Within LAK on r2SCAN+rVV10 geometries, 2H-MoSe2 (P63/mmc) with a substitutional Te_Se density of 6.7×10²⁰ cm⁻³ (2.08% of the Se sublattice) (layered bulk crystal, periodic neutral dopants, pristine r2SCAN+rVV10 cell, no SOC) (remark: not checked against measurements) is found to have a folding-corrected conduction band slope dE/dk relative to the undoped band's, at the energy one electron per dopant would fill up to of 1.02, a retained spectral weight (unfolded conduction band, at the level for 1 electron/dopant) of 99 %, a proportion of conduction-band wavefunction weight on Te sites at EF assuming one electron per dopant of 1.0 % and a projected weight of the undoped conduction band on the atom to be replaced, at the level one electron per dopant would reach of 0.5 %.
Within HSE06 on r2SCAN geometries, an O atom (bonded to 1 In and 2 Ga; 2.23 Å from the defect) at interstitial H (charge +1; as a hydroxyl; nearest metals Ga at 2.5 Å, In at 2.9 Å, In at 2.9 Å, Ga at 3.0 Å and Ga at 3.2 Å) in amorphous In-Ga oxide (In:Ga = 1:2) (remark: such values missed their lab check; a learned potential made the glass; the structure isn't a minimum in HSE06) is found to have a ¹⁷O quadrupolar coupling constant C_Q of 5.29 MHz.
Within ωB97M-V/SMD//B3LYP-D4 with 12 explicit outer waters, the ionization equilibrium [Pb(C3H3O4)(H2O)3]⁺ ⇌ H⁺ + [Pb(C3H2O4)(H2O)3] in aqueous media (ligand, in any protonation state: malonate) (remark: this method missed its lab check; the method's mean absolute error on like measurements is 1.6 log units) is found to have an ionisation constant pKa at 25 °C of 0.7 and a standard Gibbs free energy of reaction at 25 °C of 3.9 kJ/mol.
Within r²SCAN, a Zn atom (bonded to 4 O; 3.81 Å from the defect) at an O vacancy holding one H (charge -1; as H on metal; the missing O was bonded to 4 Zn; nearest metals Zn at 1.6 Å, Zn at 1.7 Å, Zn at 1.7 Å, Zn at 2.2 Å and Zn at 3.5 Å) in amorphous Ga-Zn oxide (Ga:Zn = 1:5) (remark: not checked against measurements; a learned potential made the glass; metals trap two of the electrons, and in HSE06 such forms are almost never as stable as charge +1; without the cell's charged background, about 0.2 eV higher per unit of positive charge; with the core hole its sign may differ) is found to have an initial-state ΔBE(Zn 1s) vs. the Zn mean in the defect-free film of 0.28 eV and an initial-state ΔBE(Zn 1s) vs. the same atom without the defect of -0.01 eV.
Within PBE0-D4//rev-vdW-DF2, solid Ni(thd)2(C7H18N2) (C7H18N2 has SMILES CN(C)CCCN(C)C) (molecular crystal, space group P21/c, 4 formula units per primitive cell, an ordered model of a disordered crystal) (remark: the same calculation in rev-vdW-DF2 missed its lab check on differences between like compounds) is found to have a ΔE_sub (static, no vibrations) of 121.8 kJ/mol, a molar enthalpy of sublimation at T = 298 K, taken as the electronic sublimation energy minus 2RT of 116.9 kJ/mol and a change in D4 dispersion energy on sublimation (static, gas minus crystal) of 148.4 kJ/mol.
The (S_{O} + Cu_{Zn}) complex in wurtzite zinc monoxide (charge +2, C1 symmetry, local vibrational mode: the 2nd highest of 3 found about its light atoms, in a phonon gap) was studied in r²SCAN, where its inclination to the c axis of the motion of the sulfur atom in the defect equals 32 °.
Within LAK on r2SCAN geometries, an O atom (bonded to 2 Ga and 1 Zn; 3.12 Å from the defect) at interstitial H (charge -1; as a hydroxyl; nearest metals Ga at 2.5 Å, Zn at 2.5 Å, Ga at 2.6 Å, Ga at 2.7 Å and Ga at 2.9 Å) in amorphous Ga-Zn oxide (Ga:Zn = 5:1) (remark: such values missed their lab check; a learned potential made the glass; metals trap two of the electrons) is found to have a ¹⁷O quadrupolar coupling constant C_Q of 5.70 MHz.
Ag solute at the Σ7(321)[-111] STGB of fcc Rh (areal solute density 1/0.81 nm⁻²) was studied in RPBE (remark: the same calculation in r2SCAN missed its lab check), where its minimum segregation energy over all sites, relative to a substitutional site in bulk Rh (negative if bound) equals -0.29 eV.
Within HSE06 on r2SCAN geometries, an O atom (bonded to 3 Ga; 3.84 Å from the defect) at interstitial H (charge -1; as a hydroxyl; nearest metals Ga at 2.3 Å, Ga at 2.3 Å, Ga at 2.7 Å, In at 2.8 Å and In at 2.9 Å) in amorphous indium gallium zinc oxide with an atomic ratio of In:Ga:Zn = 2:3:1 (remark: such values missed their lab check; a learned potential made the glass; metals trap two of the electrons, and in HSE06 such forms are almost never as stable as charge +1) is found to have a ¹⁷O quadrupolar coupling constant C_Q of 5.85 MHz.
Within RPBE on r2SCAN geometries, Re at an Ru site in a-Ru70Ta30 (averaged over sites) (remark: not checked against measurements; a learned potential made the glass) is found to have a site-substitution energy against elemental bulk Re and Ru of 0.18 eV.
The etch reaction Ni(s) + 2 HCOOH(g) → Ni(HCOO)2(g) + H2(g) of Ni bulk crystal [Fm-3m] was studied in rev-vdW-DF2//r2SCAN+rVV10 (remark: only r2SCAN+rVV10 has a lab check's verdict; another spin state is close in energy), where its overall reaction energy per removed atom equals 2.10 eV.
An N atom (in C4H13N2Si; bonded to 2 C and Si, and to Hf of the surface) of the adsorbed product of the step O-H* + SiH(NMe2)3 → O-SiH(NMe2)2* + HNMe2 on (-111)-oriented monoclinic HfO2 with a hydroxylated surface holding 2.3 terminal OH, 2.3 bridged OH and 2.3 H2O per square nanometre (coverage = 0.76/nm2) was studied in PBEsol ΔSCF on r2SCAN+rVV10 geometries (remark: its lab check passed, but had no case like this; the product may have lower forms), where its N 1s binding energy (referenced to the vacuum level of the adsorbate-free surface, calibrated to one measured line) equals 403.76 eV.
The (Y_{Hf} + N_{O}) complex in HfZrO4 (hafnium zirconate) [Pc, no. 7] (polar orthorhombic phase, Hf and Zr in alternate (001) planes, charge 0, on the O site with 2 Zr at 2.04 to 2.16 Å and 1 Hf at 2.13 Å, atom: Y with 7 O at 2.17 to 3.02 Å and 1 N at 2.40 Å, part of the defect) was studied in HSE06 ΔSCF on r2SCAN geometries (remark: such values missed their lab check, which had only other elements), where its Y 3d XPS chemical shift vs. Y on the Hf site (q = -1) equals 0.17 eV.
Within r2SCAN-D4/SMD//B3LYP-D4, the reaction of aqueous HF plus H3O⁺ that breaks the Zr–N bond in a ZrF3-NHZr(OH)3 cluster representing the oxidized surface of zirconium nitride (with 3 extra waters treated explicitly, 1 mol L⁻¹ preassembled etchant, metal first coordinates the incoming group) (remark: this method missed its lab check; the metal has fewer neighbors than in many solids, so may react far more easily than its film; the metal may hold too few waters; ωB97M-V's barriers on metals are below measured ones; forms with a further bridge, which can be much lower, were left out) is found to have a largest free energy barrier at 25 °C measured from the reactants or any preceding minimum of 46.2 kJ/mol and a log10 k (Eyring, per bond, k in s⁻¹, 25 °C, 1 M preassociated etchant) of 4.7.
Within RPBE on rescaled r2SCAN geometries, the Ru-O pair (Ru on Al's site and interstitial O) in Al [Fm-3m] (108-site supercell) (remark: not checked against measurements; may not be converged with the k-mesh; only an order of magnitude, with no vibrational entropy) is found to have an equilibrium log₁₀[c_pair/(c1 c2)] in dilute solution at 100 °C (c1 and c2 for unpaired atoms, all concentrations per host atom) of 1.5 and an equilibrium log₁₀[c_pair/(c1 c2)] in dilute solution at 400 °C (c1 and c2 for unpaired atoms, all concentrations per host atom) of 1.3.
B_{i} in AlInP2 [P-4m2, no. 115] (Δμi = 0 for all elements, relative to the elemental phases) was studied in HSE06 (remark: a lower state may be missing; not checked against measurements), where its formation energy (charge -2, Fermi level at VBM) equals 7.96 eV.
Within RPBE on r2SCAN geometries, migration of the Sn interstitial in TiB2 (titanium diboride) [P6/mmm, no. 191] (remark: not checked against measurements; a lower path may be missing) is found to have an activation energy for migration within the (001) plane of 3.26 eV, an upper-bound activation energy for migration in three dimensions of 4.46 eV and a migration barrier for purely interstitial diffusion, without occupying a host lattice site of 4.50 eV.
Within transition-state theory on r2SCAN+rVV10, the reaction Si-O + CH3OH → Si-OCH3 + H-O of one molecule with one Si-O bond in Si2N2O with an amorphous structure (for one 1.63 Å Si–O bond selected for low transition-state energy, attacked Si coordinated by 3 O and 1 N, leaving O by 2 Si, Si–O–Si angle 122°) (remark: not checked against measurements; a learned potential made the glass; may be several orders of magnitude too high; the attacked bond doesn't fully break; no tunnelling or back reaction) is found to have a log10 of the first-order rate constant in s⁻¹ at 25 °C for a molecule adjacent to the bond of 5.4 and a log10 of the reaction rate per bond in s⁻¹ at 25 °C, in equilibrium with the gas at 1 bar of 5.2.
The etch step (*N)2(*NH)Si(OH) + HF(g) + NH3(g) → (*N)(*NH)SiF(OH) + *NH + NH3(g) (HF breaking the Si-N back bond (to *N), with NH3 as the proton's relay) on β-Si3N4(0001) surface with 6.0 OH groups and 6.0 NH groups per nm² (simulation box with 1.50 nm² in-plane area) was studied in RPBE//r2SCAN+rVV10 (remark: r2SCAN+rVV10 missed its lab check on barriers; a higher saddle may lie on the way; a proton is already shared or passed in the adsorbed state; the saddle covers only a later part of the step; the surface is metastable, as it has a lower form), where its E_act (adsorbed reactants → TS) equals 1.68 eV and its ΔE_overall (maximum of later-state minus earlier-state energy, incl. desorption) equals 1.68 eV.
Within HSE06 on r2SCAN geometries, a Ga atom (bonded to 5 O; 3.76 Å from the defect) at an O vacancy holding one H (charge -1; as H on metal; the missing O was bonded to 3 Ga; nearest metals Ga at 1.7 Å, Ga at 1.8 Å, Ga at 2.2 Å, In at 3.2 Å and Ga at 3.4 Å) in amorphous In-Ga oxide (In:Ga = 1:5) (remark: such values missed their lab check; a learned potential made the glass; metals trap two of the electrons, and in HSE06 such forms are almost never as stable as charge +1) is found to have a gallium-71 quadrupolar coupling C_Q of -19.4 MHz.
Within HISS, nitrogen vacancy (V_N) in the vicinity of the Al2O3/Al0.25Ga0.75N(0001) interface (1.5 Å inside Al0.25Ga0.75N from interface 1, Al2O3/Al0.25Ga0.75N on the (0001) Ga face) (remark: one site in one model; the defect moves or rebonds away from this site; includes a wider rearrangement of the stack; a lower state of another sort isn't counted; an unsure charge correction; the same calculation in HSE06 missed its lab check) is found to have an energy of the +3/+1 transition level relative to the valence-band edge of Al0.25Ga0.75N of 2.42 eV.
A Ga atom (neighbours O at 1.83, 1.85 and 1.86 Å; H at 1.59 Å; nearest metal Ga at 2.87 Å; 1.59 Å from the defect) at an O vacancy holding two H (charge +2; as one H on metal and a hydroxyl; the missing O was bonded to 2 Ga and 1 Zn; nearest metals Ga at 1.7 Å, Zn at 2.0 Å, Ga at 2.5 Å, Zn at 2.9 Å and Ga at 3.1 Å) in amorphous Ga-Zn-O with Ga:Zn = 2:1 was studied in r²SCAN (remark: not checked against measurements; a learned potential made the glass; includes a lasting rearrangement of the glass; without the cell's charged background, about 0.2 eV higher per unit of positive charge; with the core hole its sign may differ), where its initial-state ΔBE(Ga 1s) vs. the Ga mean in the defect-free film equals 0.10 eV and its initial-state ΔBE(Ga 1s) vs. the same atom without the defect equals 0.29 eV.
Within HSE06 ΔSCF, an O atom (bonded to 1 H at 0.98 Å and 2 Zr at 2.21 to 2.31 Å; bonded to the added H; 5.4 Å into the amorphous ZrO2 from the interface) at interstitial H (charge +1; 5.1 Å into the amorphous ZrO2 from the interface) in a stack of amorphous ZrO2 on an amorphous Al2O3 substrate (remark: atoms' shifts narrowly missed their lab check; one small model of the interface; includes a wider rearrangement of the stack) is found to have an O 1s core-level shift relative to the same atom in the defect-free structure of 1.73 eV.
Within r²SCAN, bismuth substituting for aluminum in MgAl₂O₄ spinel is found to have a Q_Bader(Bi), q = +2 of 2.63 e, a Q_Bader(Bi), q = +1 of 2.17 e, a Q_Bader(Bi), q = 0 of 1.87 e, a Q_Bader(Bi), q = -1 of 1.27 e, a Q_Bader(Bi), q = -2 of 0.60 e and a Q_Bader(Bi), q = -3 of -0.01 e.